First-principles data

orthorhombic dysprosium chloride (Cmcm) / r2SCAN+rVV10 / formation energy from the elements -2.72 eV atom⁻¹; vs expt.: formation enthalpy = -977 kJ/mol (γ, PuBr3 type, 298 K)
monoclinic Ba2GeP2 (P21/c) / r2SCAN + SOC (remark: The undoped crystal's own electrons and holes change the coefficient by 10 μV/K or more up to 10¹⁸ per cm³ at 600 K and up to 10¹⁹ at 900 K, and the second set's often at heavier doping and lower temperature too. Those values, of which some even have their sign reversed, hang on the gap, and on giving electrons and holes the same relaxation time. r2SCAN usually makes a gap too narrow. HSE06 gives these bands a gap of 0.94 eV) / undoped Seebeck coefficient α at 600 K (scattering rate ∝ DOS) -353 μV/K / undoped Seebeck coefficient α at 900 K (scattering rate ∝ DOS) -298 μV/K